Relaxed structures from a DFT study of W on Hf's site near the interface of amorphous HfO2 on monolayer WS2

They can include metastable forms and reference structures, such as a clean host or a free molecule. Learned potentials proposed many of the starting structures, and made any amorphous part.

A periodic cell (H8Hf45O96S32W17, net moment 2 μB), relaxed in r2SCAN+rVV10:
198
Lattice="12.6808 0 0 0 10.9819 0 0 0 19.6542" pbc="T T T"
S 1.392 1.403 1.531
S 4.54 1.408 1.538
S 7.707 1.403 1.504
S 10.907 1.408 1.527
S 6.123 4.144 1.52
S 9.319 4.13 1.512
S 12.497 4.135 1.521
S 1.399 6.888 1.518
S 7.71 6.89 1.496
S 10.905 6.876 1.481
S 12.506 9.646 1.486
S 2.982 9.652 1.526
S 6.127 9.651 1.539
S 9.316 9.66 1.505
S 2.966 4.144 1.558
S 4.533 6.909 1.552
W 9.306 5.977 3.049
W 10.916 8.715 3.034
W 2.964 0.49 3.107
W 6.134 0.493 3.095
W 9.3 0.496 3.067
W 12.486 0.475 3.081
W 1.383 3.226 3.113
W 4.556 3.233 3.108
W 7.721 3.235 3.068
W 10.903 3.238 3.09
W 2.969 5.979 3.11
W 6.138 5.981 3.08
W 12.487 5.975 3.071
W 1.393 8.72 3.072
W 4.555 8.732 3.106
W 7.72 8.72 3.062
S 7.722 1.412 4.644
S 10.876 1.392 4.643
S 6.154 4.157 4.648
S 9.304 4.16 4.634
S 7.734 6.897 4.626
S 10.882 6.892 4.601
S 9.325 9.614 4.583
S 12.484 9.612 4.615
S 1.36 1.384 4.659
S 4.554 1.402 4.673
S 2.977 4.149 4.682
S 12.476 4.164 4.657
S 1.379 6.897 4.654
S 4.568 6.895 4.663
S 2.961 9.633 4.663
S 6.156 9.638 4.661
H 8.979 10.099 6.711
H 11.245 7.398 7.03
O 2.472 1.986 7.244
H 8.998 3.392 7.187
O 11.89 10.639 7.307
O 12.063 2.551 7.372
H 6.3 5.399 7.43
O 12.129 7.478 7.409
O 9.133 10.776 7.379
Hf 10.714 1.179 7.576
O 1.585 4.734 7.636
O 6.701 6.277 7.554
O 3.624 6.612 7.602
O 5.317 3.85 7.788
O 4.294 9.763 7.853
O 8.932 2.797 7.954
O 1.894 9.741 8.001
O 5.137 1.062 8.323
Hf 3.593 4.73 8.264
Hf 3.08 0.483 8.355
Hf 1.05 2.828 8.368
O 11.022 4.945 8.396
Hf 12.639 9.258 8.448
O 7.539 8.956 8.502
Hf 0.103 5.794 8.604
Hf 6.561 2.563 8.688
Hf 3.255 8.183 8.668
Hf 5.947 10.168 8.921
O 1.3 7.477 9.108
O 7.471 0.653 9.285
O 1.076 1.097 9.346
Hf 7.183 7.014 9.273
O 9.1 6.406 9.44
O 10.682 8.829 9.431
Hf 9.074 10.043 9.432
O 10.454 0.707 9.471
O 3.002 3.187 9.579
O 7.439 4.398 9.58
Hf 9.579 4.376 9.646
O 5.281 8.03 9.586
O 0.648 4.238 9.978
O 3.643 5.592 10.136
O 3.139 0.095 10.379
O 0.428 9.675 10.397
O 12.153 6.526 10.462
O 5.924 2.526 10.552
O 11.122 3.181 10.605
O 3.061 8.3 10.812
O 8.425 8.524 10.867
O 5.825 10.521 10.866
O 8.548 2.655 11.026
Hf 10.185 7.337 10.965
O 6.492 6.227 11.124
Hf 1.139 0.497 11.247
Hf 0.864 7.896 11.216
Hf 10.293 1.564 11.349
Hf 4.599 6.93 11.346
O 8.865 10.918 11.341
Hf 2.845 4.021 11.413
O 10.223 5.32 11.417
Hf 7.089 1.059 11.467
Hf 6.801 4.163 11.57
Hf 12.166 4.673 11.67
W 4.023 10.115 11.823
O 1.477 5.509 11.981
O 1.767 2.304 12.108
O 12.02 0.748 12.242
O 4.819 4.336 12.245
O 11.616 8.244 12.153
O 5.236 8.618 12.477
O 2.093 10.253 12.521
Hf 8.238 9.296 12.779
O 4.575 0.508 12.976
O 8.158 4.682 13.05
O 9.257 7.392 13.013
O 6.805 2.456 13.054
O 1.479 7.905 13.076
O 3.732 6.596 13.205
O 7.171 10.908 13.246
O 9.782 1.7 13.326
O 12.282 3.581 13.393
O 9.939 9.822 13.547
O 2.743 4.053 13.67
O 12.167 6.151 13.68
Hf 1.76 6.09 14.028
Hf 11.041 7.947 14.089
Hf 11.152 0.358 14.179
Hf 1.308 2.607 14.165
O 5.989 5.987 14.218
Hf 8.504 3.023 14.298
Hf 4.603 4.499 14.443
Hf 8.03 6.291 14.407
Hf 5.017 7.81 14.36
O 7.174 8.328 14.412
Hf 1.613 9.468 14.406
Hf 5.864 0.888 14.458
O 12.243 9.592 14.585
O 1.707 0.559 14.694
O 3.531 9.09 14.937
O 4.736 2.506 15.099
Hf 11.535 4.786 15.201
O 9.971 6.177 15.157
O 0.912 4.567 15.348
O 12.42 1.764 15.375
O 1.352 7.544 15.418
O 7.48 1.794 15.544
O 10.153 3.276 15.488
O 7.787 4.534 15.524
O 3.387 5.793 15.518
O 5.694 10.288 15.672
O 10.148 0.549 15.846
O 9.89 8.725 15.91
O 2.246 2.611 16.129
O 11.959 6.568 16.429
O 5.236 7.794 16.397
O 7.834 6.932 16.493
O 5.268 4.492 16.605
Hf 7.074 8.895 16.614
Hf 1.263 0.731 16.745
O 1.619 9.683 16.699
Hf 3.88 9.516 16.911
Hf 11.196 2.1 17.067
Hf 4.216 2.485 17.092
Hf 10.139 7.119 17.131
O 11.802 4.101 17.188
O 8.053 10.537 17.199
O 3.326 0.549 17.321
Hf 1.206 3.998 17.318
Hf 7.178 5.073 17.342
Hf 0.801 7.743 17.279
O 12.043 0.136 17.439
Hf 10.23 10.191 17.394
Hf 7.723 1.567 17.514
Hf 3.782 5.994 17.472
O 5.778 1.586 17.918
O 1.6 5.934 17.882
O 3.051 7.915 17.853
O 0.528 2.226 18.039
O 11.568 8.471 17.968
O 3.233 4.006 18.076
O 9.721 1.291 18.226
O 7.809 3.446 18.164
O 5.652 9.438 18.175
O 9.143 5.666 18.254
O 8.907 8.508 18.278
O 5.653 6.082 18.537
H 5.855 10.3 18.569
H 9.518 4.876 18.66
H 5.817 6.893 19.035
H 8.772 8.318 19.212

A periodic cell (H8Hf45O96S32W17, charge -1, net moment 1 μB), relaxed in r2SCAN+rVV10:
198
Lattice="12.6808 0 0 0 10.9819 0 0 0 19.6542" pbc="T T T"
S 1.386 1.382 1.528
S 4.533 1.391 1.541
S 7.667 1.406 1.451
S 6.118 4.129 1.52
S 9.316 4.106 1.514
S 12.486 4.107 1.524
S 10.902 6.841 1.472
S 1.397 6.862 1.518
S 7.713 6.88 1.496
S 2.989 9.633 1.526
S 6.137 9.64 1.54
S 12.522 9.616 1.488
S 9.34 9.656 1.526
S 10.89 1.366 1.556
S 2.959 4.124 1.558
S 4.533 6.897 1.553
W 10.959 8.661 3.037
W 12.509 0.428 3.083
W 2.953 0.473 3.106
W 6.146 0.496 3.095
W 9.191 0.538 3.074
W 1.377 3.203 3.114
W 4.549 3.218 3.107
W 7.708 3.2 3.069
W 10.894 3.215 3.096
W 12.476 5.95 3.071
W 2.968 5.958 3.107
W 6.139 5.967 3.078
W 9.302 5.956 3.051
W 1.401 8.695 3.073
W 4.562 8.723 3.105
W 7.726 8.707 3.063
S 10.858 1.354 4.641
S 6.149 4.144 4.645
S 9.296 4.138 4.638
S 7.735 6.886 4.624
S 10.878 6.858 4.613
S 9.345 9.612 4.567
S 12.503 9.582 4.62
S 1.357 1.365 4.663
S 4.548 1.385 4.668
S 7.677 1.424 4.703
S 2.973 4.131 4.681
S 12.47 4.139 4.658
S 1.381 6.869 4.652
S 4.57 6.881 4.656
S 2.968 9.613 4.662
S 6.164 9.628 4.661
H 8.979 10.101 6.676
H 11.328 7.402 6.925
H 8.969 3.386 7.169
O 2.474 1.993 7.261
O 11.911 10.649 7.32
O 12.058 2.558 7.401
H 6.297 5.402 7.411
O 12.162 7.481 7.407
O 9.143 10.748 7.374
Hf 10.713 1.176 7.528
O 1.583 4.733 7.647
O 6.687 6.28 7.562
O 3.625 6.612 7.607
O 5.318 3.85 7.792
O 4.297 9.76 7.862
O 8.916 2.814 7.955
O 1.901 9.738 8.018
O 5.138 1.063 8.329
Hf 3.593 4.729 8.256
Hf 3.084 0.483 8.357
Hf 1.05 2.827 8.378
O 11.033 4.946 8.406
O 7.536 8.952 8.506
Hf 12.645 9.26 8.451
Hf 0.108 5.801 8.601
Hf 6.565 2.565 8.677
Hf 3.261 8.179 8.677
Hf 5.951 10.169 8.92
O 1.308 7.472 9.123
O 7.472 0.653 9.277
Hf 7.181 7.011 9.273
O 10.436 0.725 9.442
O 1.086 1.097 9.357
O 9.103 6.407 9.435
O 10.69 8.834 9.435
Hf 9.079 10.047 9.415
O 3.013 3.192 9.585
O 7.434 4.411 9.582
Hf 9.577 4.377 9.639
O 5.282 8.025 9.595
O 0.672 4.241 10.002
O 3.635 5.604 10.131
O 3.146 0.095 10.383
O 0.437 9.673 10.406
O 5.931 2.529 10.547
O 12.148 6.527 10.458
O 11.128 3.189 10.602
O 3.067 8.3 10.825
O 8.429 8.527 10.865
O 5.835 10.52 10.867
O 8.553 2.661 11.012
Hf 10.184 7.342 10.96
O 6.499 6.233 11.132
Hf 0.866 7.888 11.222
Hf 1.147 0.496 11.252
Hf 10.296 1.564 11.326
O 8.867 10.922 11.331
Hf 2.821 4.038 11.402
O 10.219 5.324 11.418
Hf 4.601 6.921 11.355
Hf 7.095 1.064 11.46
Hf 6.799 4.168 11.567
Hf 12.159 4.682 11.669
W 4.032 10.114 11.824
O 1.467 5.543 11.984
O 1.767 2.309 12.111
O 12.018 0.753 12.229
O 4.813 4.361 12.234
O 11.616 8.242 12.151
O 5.249 8.619 12.475
O 2.107 10.261 12.529
Hf 8.234 9.301 12.773
O 4.586 0.509 12.974
O 6.809 2.463 13.048
O 8.156 4.689 13.048
O 9.255 7.398 13.012
O 1.478 7.92 13.085
O 3.731 6.609 13.217
O 7.178 10.919 13.245
O 9.782 1.713 13.308
O 12.285 3.596 13.391
O 9.936 9.83 13.537
O 2.734 4.072 13.662
O 12.166 6.167 13.696
Hf 1.752 6.104 14.036
Hf 11.035 7.961 14.089
Hf 11.147 0.372 14.168
Hf 1.307 2.62 14.164
O 5.988 6.001 14.217
Hf 8.505 3.029 14.296
Hf 4.595 4.52 14.439
Hf 8.032 6.3 14.408
Hf 5.021 7.828 14.363
O 7.178 8.336 14.415
Hf 1.609 9.48 14.412
Hf 5.869 0.896 14.459
O 12.241 9.609 14.571
O 1.708 0.57 14.691
O 3.523 9.091 14.941
O 4.732 2.519 15.081
Hf 11.533 4.799 15.213
O 9.973 6.192 15.162
O 12.418 1.774 15.364
O 0.909 4.578 15.353
O 1.33 7.556 15.426
O 7.481 1.804 15.547
O 10.155 3.285 15.479
O 7.789 4.544 15.519
O 3.376 5.802 15.522
O 5.689 10.285 15.659
O 10.147 0.557 15.832
O 9.907 8.729 15.902
O 2.244 2.624 16.122
O 5.232 7.798 16.4
O 11.957 6.555 16.467
O 7.838 6.943 16.494
O 5.267 4.503 16.586
Hf 7.067 8.898 16.626
Hf 1.263 0.741 16.742
O 1.616 9.694 16.7
Hf 3.875 9.526 16.914
Hf 11.196 2.103 17.063
Hf 4.214 2.5 17.079
Hf 10.14 7.132 17.144
O 11.802 4.098 17.188
O 8.051 10.544 17.172
O 3.324 0.56 17.306
Hf 1.206 4.006 17.322
Hf 7.183 5.08 17.343
Hf 0.8 7.751 17.293
O 12.042 0.145 17.424
Hf 10.229 10.201 17.387
Hf 7.717 1.569 17.525
Hf 3.782 6.005 17.477
O 3.043 7.925 17.848
O 5.768 1.595 17.895
O 1.605 5.941 17.884
O 0.532 2.23 18.031
O 11.569 8.49 17.964
O 7.811 3.449 18.148
O 3.234 4.015 18.066
O 9.72 1.29 18.21
O 9.14 5.667 18.242
O 5.645 9.45 18.169
O 8.911 8.529 18.273
O 5.653 6.06 18.529
H 5.844 10.291 18.606
H 9.509 4.908 18.709
H 5.814 6.776 19.156
H 8.808 8.439 19.229

A periodic cell (H8Hf45O96S32W17), relaxed in r2SCAN+rVV10:
198
Lattice="12.6808 0 0 0 10.9819 0 0 0 19.6542" pbc="T T T"
S 1.386 1.437 1.521
S 4.538 1.442 1.527
S 7.701 1.437 1.485
S 10.902 1.441 1.526
S 2.969 4.177 1.539
S 6.125 4.171 1.512
S 9.322 4.162 1.497
S 12.492 4.162 1.511
S 1.394 6.918 1.502
S 4.531 6.946 1.538
S 7.71 6.921 1.486
S 10.901 6.906 1.468
S 2.982 9.683 1.511
S 6.13 9.693 1.519
S 9.315 9.689 1.491
S 12.509 9.68 1.462
W 9.304 6.001 3.038
W 10.932 8.75 3.017
W 7.707 8.756 3.047
W 2.957 0.521 3.091
W 6.135 0.524 3.082
W 9.28 0.532 3.055
W 12.484 0.493 3.067
W 1.391 3.264 3.099
W 4.548 3.267 3.095
W 7.731 3.267 3.058
W 10.891 3.276 3.083
W 2.966 6.004 3.091
W 6.132 6.01 3.066
W 12.479 6.004 3.055
W 1.383 8.754 3.053
W 4.565 8.774 3.088
S 1.356 1.416 4.638
S 7.715 1.447 4.637
S 10.869 1.42 4.633
S 6.154 4.186 4.632
S 9.304 4.196 4.632
S 12.476 4.195 4.642
S 1.378 6.929 4.631
S 4.564 6.932 4.641
S 7.731 6.93 4.607
S 10.879 6.927 4.583
S 9.324 9.641 4.561
S 12.49 9.642 4.604
S 2.959 9.662 4.641
S 4.551 1.433 4.655
S 2.979 4.185 4.671
S 6.158 9.676 4.652
H 8.949 10.108 6.68
H 11.32 7.416 6.892
O 2.471 2.005 7.247
H 8.938 3.384 7.165
O 11.884 10.654 7.314
O 12.039 2.56 7.405
H 6.278 5.406 7.397
O 12.145 7.49 7.391
O 9.117 10.758 7.374
Hf 10.69 1.181 7.533
O 1.578 4.742 7.641
O 6.669 6.28 7.564
O 3.617 6.617 7.617
O 5.304 3.854 7.797
O 4.283 9.774 7.821
O 8.882 2.805 7.947
O 1.881 9.759 8
Hf 3.079 0.5 8.332
O 5.137 1.066 8.299
Hf 3.583 4.738 8.268
Hf 1.038 2.841 8.366
O 11 4.955 8.386
Hf 12.625 9.263 8.437
O 7.534 8.94 8.495
Hf 0.083 5.801 8.584
Hf 3.229 8.205 8.641
Hf 6.55 2.569 8.663
Hf 5.939 10.154 8.877
O 1.288 7.481 9.105
O 7.449 0.627 9.29
Hf 7.169 7.002 9.273
O 10.419 0.717 9.443
O 1.1 1.107 9.351
O 9.086 6.407 9.437
O 10.681 8.829 9.434
Hf 9.069 10.033 9.411
O 2.995 3.2 9.592
O 7.423 4.409 9.588
Hf 9.568 4.378 9.631
O 5.272 8.072 9.575
O 0.614 4.238 9.961
O 3.654 5.597 10.157
O 3.155 0.076 10.374
O 0.427 9.68 10.397
O 5.921 2.513 10.537
O 12.142 6.525 10.451
O 11.1 3.179 10.599
O 3.054 8.351 10.78
O 5.71 10.535 10.83
O 8.412 8.517 10.866
O 8.529 2.634 11.015
Hf 10.178 7.334 10.958
O 6.452 6.23 11.13
Hf 1.118 0.505 11.236
Hf 0.851 7.893 11.205
Hf 10.283 1.553 11.326
Hf 4.576 6.995 11.32
O 8.857 10.904 11.336
Hf 7.094 1.049 11.428
Hf 2.866 4.026 11.427
O 10.215 5.319 11.408
Hf 6.785 4.156 11.566
Hf 12.158 4.671 11.655
W 4.008 10.219 11.869
O 1.47 5.5 11.972
O 1.786 2.288 12.11
O 11.612 8.239 12.148
O 12.014 0.746 12.221
O 4.822 4.248 12.271
O 5.178 8.678 12.492
O 2.114 10.26 12.509
Hf 8.232 9.281 12.774
O 8.154 4.664 13.034
O 9.25 7.384 13.007
O 4.467 0.448 13.085
O 6.809 2.411 13.05
O 1.495 7.908 13.058
O 3.735 6.579 13.159
O 7.075 10.864 13.185
O 9.776 1.684 13.309
O 12.285 3.577 13.379
O 9.924 9.819 13.545
O 2.735 4.054 13.677
O 12.17 6.151 13.674
Hf 1.758 6.084 14.015
Hf 11.033 7.936 14.088
Hf 11.148 0.352 14.171
Hf 1.303 2.601 14.159
O 5.985 5.964 14.198
Hf 8.516 3.018 14.284
Hf 4.604 4.476 14.443
Hf 8.023 6.278 14.399
Hf 5.004 7.779 14.358
O 7.155 8.31 14.396
Hf 1.61 9.448 14.413
Hf 5.939 0.887 14.523
O 12.239 9.584 14.563
O 1.697 0.541 14.674
O 3.536 9.085 14.936
O 4.738 2.466 15.086
O 9.967 6.161 15.145
Hf 11.538 4.779 15.193
O 0.914 4.566 15.344
O 12.415 1.757 15.359
O 1.339 7.536 15.406
O 10.156 3.266 15.466
O 7.774 4.513 15.507
O 3.409 5.826 15.489
O 7.512 1.769 15.554
O 5.71 10.293 15.696
O 10.149 0.534 15.834
O 9.889 8.704 15.897
O 2.239 2.598 16.114
O 11.954 6.557 16.422
O 5.236 7.786 16.383
O 7.83 6.908 16.475
O 5.258 4.469 16.575
Hf 7.076 8.865 16.634
Hf 1.258 0.718 16.733
O 1.613 9.67 16.683
Hf 3.882 9.505 16.915
Hf 11.195 2.086 17.06
Hf 4.205 2.469 17.086
Hf 10.135 7.103 17.127
O 11.797 4.088 17.173
O 8.057 10.521 17.177
O 3.317 0.535 17.31
Hf 1.199 3.986 17.313
Hf 7.177 5.052 17.335
Hf 0.795 7.733 17.276
O 12.043 0.119 17.416
Hf 10.23 10.175 17.389
Hf 7.726 1.541 17.55
Hf 3.776 5.986 17.461
O 3.042 7.904 17.834
O 5.773 1.579 17.895
O 1.599 5.924 17.858
O 0.519 2.21 18.019
O 11.558 8.461 17.954
O 7.822 3.427 18.142
O 3.224 3.998 18.051
O 9.727 1.264 18.218
O 9.129 5.651 18.233
O 5.653 9.389 18.176
O 8.889 8.492 18.258
O 5.644 6.035 18.51
H 9.498 4.894 18.706
H 5.861 10.202 18.656
H 5.797 6.736 19.157
H 8.753 8.331 19.199

A periodic cell (H8Hf45O96S32W17, charge +1, net moment 1 μB), relaxed in r2SCAN+rVV10:
198
Lattice="12.6808 0 0 0 10.9819 0 0 0 19.6542" pbc="T T T"
S 1.372 1.416 1.519
S 4.521 1.421 1.523
S 7.689 1.416 1.491
S 10.889 1.422 1.519
S 9.302 4.143 1.502
S 12.477 4.147 1.51
S 2.947 4.157 1.543
S 6.105 4.156 1.506
S 1.378 6.901 1.503
S 4.515 6.922 1.535
S 7.692 6.903 1.483
S 10.885 6.888 1.47
S 2.963 9.666 1.511
S 6.109 9.665 1.527
S 9.298 9.673 1.491
S 12.486 9.66 1.474
W 9.287 5.99 3.039
W 7.702 8.733 3.049
W 10.897 8.728 3.022
W 2.945 0.503 3.093
W 6.115 0.507 3.082
W 9.281 0.509 3.056
W 12.467 0.487 3.071
W 1.365 3.239 3.1
W 4.537 3.246 3.093
W 7.702 3.248 3.056
W 10.884 3.252 3.082
W 2.95 5.992 3.093
W 6.119 5.994 3.066
W 12.469 5.988 3.058
W 1.373 8.733 3.058
W 4.535 8.745 3.091
S 1.343 1.397 4.645
S 7.702 1.425 4.632
S 10.857 1.404 4.634
S 6.134 4.17 4.634
S 9.284 4.173 4.624
S 12.46 4.178 4.646
S 1.362 6.91 4.638
S 4.548 6.908 4.646
S 7.713 6.91 4.613
S 10.864 6.906 4.589
S 2.942 9.646 4.648
S 9.305 9.626 4.57
S 12.466 9.624 4.602
S 6.137 9.651 4.646
S 4.535 1.415 4.658
S 2.959 4.163 4.667
H 8.958 10.102 6.697
H 11.277 7.421 6.962
O 2.467 1.995 7.235
H 8.952 3.387 7.175
O 11.89 10.649 7.314
O 12.05 2.555 7.392
H 6.285 5.404 7.409
O 12.135 7.493 7.399
O 9.123 10.768 7.375
Hf 10.701 1.179 7.554
O 1.582 4.74 7.635
O 6.677 6.281 7.559
O 3.618 6.623 7.603
O 5.31 3.857 7.789
O 4.288 9.776 7.817
O 8.89 2.802 7.951
O 1.888 9.764 8.004
Hf 3.086 0.504 8.33
O 5.144 1.067 8.294
Hf 3.589 4.745 8.263
Hf 1.044 2.841 8.364
O 11.007 4.952 8.384
Hf 12.632 9.264 8.449
O 7.543 8.943 8.491
Hf 0.088 5.801 8.585
Hf 3.235 8.206 8.64
Hf 6.555 2.573 8.665
Hf 5.947 10.154 8.871
O 1.293 7.483 9.102
O 7.454 0.628 9.292
Hf 7.176 7.003 9.272
O 1.107 1.109 9.356
O 9.093 6.412 9.436
O 10.688 8.833 9.438
Hf 9.074 10.036 9.419
O 10.436 0.712 9.456
O 3.004 3.203 9.581
O 7.427 4.414 9.589
Hf 9.573 4.382 9.634
O 5.278 8.074 9.572
O 0.628 4.239 9.964
O 3.65 5.608 10.146
O 3.174 0.094 10.379
O 12.143 6.525 10.447
O 0.443 9.679 10.409
O 5.925 2.516 10.537
O 11.108 3.182 10.598
O 3.062 8.362 10.781
O 5.716 10.529 10.825
O 8.414 8.524 10.867
O 8.535 2.636 11.016
Hf 10.182 7.337 10.961
O 6.456 6.239 11.13
Hf 1.124 0.507 11.239
Hf 0.856 7.882 11.209
Hf 10.292 1.559 11.335
Hf 4.575 6.989 11.316
O 8.862 10.911 11.339
Hf 7.101 1.058 11.428
Hf 2.859 4.03 11.417
O 10.219 5.321 11.409
Hf 6.786 4.163 11.567
Hf 12.162 4.674 11.656
W 4.014 10.225 11.866
O 1.474 5.518 11.966
O 1.792 2.291 12.107
O 11.619 8.238 12.149
O 12.025 0.75 12.227
O 4.819 4.26 12.259
O 5.147 8.693 12.495
O 2.148 10.268 12.516
Hf 8.246 9.291 12.777
O 6.813 2.42 13.05
O 8.159 4.671 13.031
O 9.256 7.392 13.007
O 4.48 0.462 13.07
O 1.501 7.923 13.061
O 3.74 6.582 13.157
O 7.076 10.868 13.181
O 9.784 1.689 13.313
O 12.292 3.581 13.379
O 9.935 9.827 13.547
O 2.736 4.062 13.671
O 12.178 6.155 13.671
Hf 1.764 6.091 14.013
Hf 11.04 7.939 14.089
Hf 11.158 0.359 14.179
Hf 1.309 2.607 14.16
O 5.991 5.962 14.194
Hf 8.525 3.03 14.282
Hf 4.606 4.478 14.435
Hf 8.028 6.284 14.395
Hf 5.01 7.775 14.362
O 7.153 8.315 14.387
Hf 1.611 9.453 14.426
Hf 5.951 0.899 14.522
O 12.242 9.587 14.572
O 1.698 0.546 14.674
O 3.548 9.101 14.921
O 4.742 2.472 15.085
O 9.971 6.167 15.142
Hf 11.544 4.786 15.192
O 0.922 4.574 15.344
O 12.423 1.766 15.365
O 1.355 7.541 15.408
O 7.52 1.777 15.549
O 10.163 3.274 15.469
O 7.782 4.52 15.508
O 3.42 5.834 15.484
O 5.72 10.308 15.697
O 10.154 0.544 15.841
O 9.881 8.715 15.901
O 2.246 2.605 16.116
O 11.958 6.575 16.408
O 5.242 7.797 16.381
O 7.832 6.917 16.471
O 5.263 4.473 16.579
Hf 7.087 8.879 16.626
Hf 1.264 0.728 16.737
O 1.62 9.677 16.68
Hf 3.889 9.513 16.907
Hf 11.201 2.096 17.063
Hf 4.213 2.476 17.087
Hf 10.136 7.109 17.122
O 11.803 4.102 17.176
O 8.063 10.532 17.189
O 3.324 0.541 17.313
Hf 1.205 3.994 17.312
Hf 7.177 5.061 17.33
Hf 0.798 7.739 17.274
O 12.049 0.128 17.423
Hf 10.235 10.182 17.391
Hf 7.736 1.556 17.543
Hf 3.78 5.992 17.458
O 3.052 7.913 17.834
O 5.782 1.585 17.899
O 1.601 5.934 17.862
O 0.525 2.221 18.025
O 11.56 8.465 17.958
O 3.23 4.007 18.055
O 9.732 1.279 18.226
O 7.82 3.44 18.151
O 9.132 5.662 18.238
O 5.661 9.402 18.174
O 8.889 8.495 18.259
O 5.649 6.064 18.511
H 5.869 10.237 18.616
H 9.503 4.886 18.675
H 5.811 6.839 19.064
H 8.745 8.304 19.192

A periodic cell (H8Hf45O96S32W17, charge +2), relaxed in r2SCAN+rVV10:
198
Lattice="12.6808 0 0 0 10.9819 0 0 0 19.6542" pbc="T T T"
S 1.405 1.486 1.508
S 4.556 1.492 1.516
S 7.721 1.485 1.484
S 10.92 1.492 1.51
S 2.982 4.227 1.539
S 6.141 4.222 1.505
S 9.335 4.208 1.5
S 12.508 4.214 1.504
S 1.411 6.968 1.496
S 4.549 6.992 1.531
S 7.726 6.967 1.477
S 10.917 6.951 1.463
S 2.996 9.734 1.502
S 6.141 9.736 1.518
S 9.33 9.74 1.474
S 12.52 9.726 1.461
W 9.314 0.574 3.043
W 9.319 6.056 3.035
W 1.407 8.802 3.048
W 7.735 8.8 3.037
W 10.929 8.796 3.007
W 2.979 0.572 3.082
W 6.148 0.576 3.075
W 12.499 0.554 3.057
W 1.397 3.308 3.092
W 4.571 3.314 3.089
W 7.736 3.314 3.054
W 10.917 3.317 3.078
W 2.984 6.061 3.088
W 6.153 6.061 3.062
W 12.502 6.054 3.052
W 4.569 8.816 3.083
S 1.373 1.464 4.629
S 7.738 1.489 4.625
S 10.889 1.463 4.627
S 6.168 4.238 4.63
S 9.318 4.239 4.622
S 12.493 4.244 4.641
S 1.394 6.98 4.63
S 4.582 6.98 4.639
S 7.746 6.98 4.607
S 10.897 6.977 4.58
S 2.974 9.717 4.639
S 6.172 9.719 4.637
S 9.339 9.692 4.555
S 12.497 9.691 4.589
S 4.567 1.482 4.651
S 2.993 4.231 4.663
H 8.934 10.094 6.692
H 11.354 7.399 6.905
O 2.439 1.937 7.23
H 8.923 3.366 7.176
O 12.057 2.532 7.429
H 6.293 5.384 7.383
O 12.171 7.464 7.419
O 11.914 10.629 7.353
O 9.128 10.741 7.379
Hf 10.71 1.151 7.54
O 3.596 6.614 7.544
O 6.645 6.27 7.567
O 1.566 4.702 7.65
O 5.311 3.826 7.759
O 4.287 9.719 7.825
O 8.867 2.797 7.964
O 1.9 9.718 8.054
Hf 3.59 4.738 8.197
Hf 3.087 0.456 8.306
O 5.132 1.026 8.285
Hf 1.057 2.807 8.377
O 11.033 4.908 8.421
O 7.534 8.922 8.492
Hf 12.638 9.235 8.486
Hf 0.09 5.784 8.592
Hf 6.542 2.556 8.656
Hf 3.25 8.14 8.672
Hf 5.94 10.12 8.861
O 1.304 7.444 9.15
O 7.434 0.6 9.298
Hf 7.165 6.987 9.272
O 10.423 0.705 9.449
O 1.147 1.081 9.399
O 9.088 6.39 9.429
Hf 9.072 10.024 9.415
O 3.038 3.196 9.536
O 10.691 8.823 9.455
O 7.402 4.41 9.594
Hf 9.555 4.36 9.64
O 5.262 8.031 9.607
O 0.717 4.197 10.057
O 3.573 5.653 10.063
O 3.237 0.071 10.39
O 12.11 6.49 10.438
O 5.909 2.506 10.529
O 0.471 9.644 10.453
O 11.113 3.177 10.604
O 5.662 10.533 10.82
O 3.075 8.347 10.857
O 8.401 8.52 10.867
O 8.532 2.622 11.004
Hf 10.16 7.319 10.961
O 6.474 6.252 11.15
Hf 0.837 7.811 11.244
Hf 1.122 0.469 11.263
Hf 10.293 1.548 11.327
Hf 2.721 4.029 11.334
O 8.857 10.904 11.336
Hf 7.1 1.062 11.42
O 10.187 5.302 11.424
Hf 4.552 6.838 11.352
Hf 6.748 4.164 11.557
Hf 12.125 4.673 11.679
W 3.996 10.134 11.828
O 1.445 5.604 11.962
O 1.802 2.255 12.102
O 11.606 8.203 12.149
O 12.031 0.735 12.219
O 4.755 4.423 12.154
O 5.048 8.7 12.479
O 2.242 10.223 12.532
Hf 8.26 9.297 12.776
O 4.488 0.383 13.013
O 6.763 2.428 13.03
O 8.126 4.663 13.02
O 9.244 7.39 13.008
O 1.457 7.949 13.101
O 3.714 6.623 13.223
O 7.059 10.863 13.161
O 9.777 1.683 13.303
O 12.293 3.567 13.372
O 9.943 9.825 13.542
O 2.702 4.075 13.62
O 12.159 6.14 13.683
Hf 1.737 6.094 14.035
Hf 11.022 7.932 14.096
Hf 11.152 0.367 14.19
Hf 1.303 2.604 14.161
O 5.963 5.965 14.192
Hf 8.507 3.025 14.271
Hf 4.563 4.494 14.42
Hf 8.011 6.275 14.384
Hf 5.022 7.795 14.403
O 7.13 8.31 14.36
Hf 5.928 0.888 14.512
Hf 1.581 9.435 14.486
O 12.217 9.583 14.586
O 1.669 0.529 14.655
O 3.531 9.1 14.935
O 4.705 2.463 15.037
O 9.953 6.164 15.141
Hf 11.522 4.779 15.211
O 0.902 4.562 15.346
O 12.411 1.768 15.367
O 1.333 7.527 15.444
O 7.499 1.761 15.522
O 10.142 3.266 15.462
O 7.767 4.513 15.494
O 3.368 5.782 15.509
O 5.708 10.273 15.666
O 10.138 0.541 15.839
O 9.857 8.709 15.9
O 2.23 2.597 16.104
O 11.934 6.559 16.432
O 5.218 7.772 16.397
O 7.808 6.91 16.457
O 5.241 4.453 16.551
Hf 7.078 8.875 16.646
Hf 1.245 0.728 16.741
O 1.593 9.67 16.695
Hf 3.867 9.505 16.926
Hf 11.183 2.087 17.071
Hf 4.199 2.477 17.061
Hf 10.107 7.105 17.126
O 11.784 4.088 17.182
O 8.05 10.528 17.169
O 3.307 0.533 17.296
Hf 1.189 3.986 17.317
Hf 7.158 5.05 17.319
Hf 0.769 7.723 17.311
O 12.033 0.124 17.418
Hf 10.218 10.177 17.397
Hf 7.723 1.551 17.524
Hf 3.754 5.976 17.474
O 3.026 7.902 17.84
O 5.767 1.57 17.853
O 1.577 5.918 17.887
O 0.514 2.211 18.025
O 11.528 8.464 17.964
O 7.809 3.43 18.131
O 3.214 3.989 18.05
O 9.713 1.263 18.224
O 9.096 5.661 18.234
O 5.645 9.405 18.168
O 8.849 8.493 18.256
O 5.625 6.017 18.507
H 5.849 10.231 18.629
H 9.464 4.899 18.699
H 5.783 6.719 19.151
H 8.698 8.289 19.186
